DFT results

revPBE run on CsCl-type TlI (space group Pm-3m, cubic) (remark: negative for an imaginary frequency, so the structure is unstable in this method) finished: zone-center TO phonon frequency = -21.3 1/cm; vs experimental value: zone-centre TO phonon = 52 cm⁻¹ (CsCl type)